Q: What does DFT (r2SCAN) give for MgAg2Au2 (space group C2/m)?
A: The average Bader charge of Mg is 1.62 e, the average Bader charge of Ag is -0.12 e and the average Bader charge of Au is -0.70 e.

Q: What does DFT (r2SCAN) give for CoNi2Pt3 (space group Cmmm)?
A: The average Bader charge of Co is 0.62 e, the average Bader charge of Ni is 0.40 e and the average Bader charge of Pt is -0.47 e.

Q: What does DFT (r2SCAN) give for Y9Al5S21 (space group R3)?
A: The average Bader charge of Y is 2.06 e, the average Bader charge of Al is 2.36 e and the average Bader charge of S is -1.45 e.

Task: estimate the r2SCAN+rVV10 result for C10H6Br2Cl4CuN2 (space group C2/c).
Answer: average Bader charge of Cu 1.03 e, average Bader charge of C 0.24 e, average Bader charge of N -1.30 e, average Bader charge of H 0.14 e, average Bader charge of Br -0.02 e and average Bader charge of Cl -0.40 e

Task: estimate the DFT (r2SCAN) result for Pr3Sb5O12 (space group I-43m).
Answer: average Bader charge of Pr 2.27 e, average Bader charge of Sb 1.89 e and average Bader charge of O -1.35 e

Q: What does DFT (r2SCAN) give for Y2AuGe2 (space group C2/m)?
A: The average Bader charge of Y is 1.61 e, the average Bader charge of Au is -1.20 e and the average Bader charge of Ge is -1.02 e.

Q: What does DFT (r2SCAN) give for CuAu5 (space group C2/m)?
A: The average Bader charge of Cu is 0.40 e and the average Bader charge of Au is -0.08 e.

Q: What does r2SCAN+U give for Fr3CeF7 (space group Cm)?
A: The average Bader charge of Fr is 0.94 e, the average Bader charge of Ce is 2.66 e and the average Bader charge of F is -0.78 e.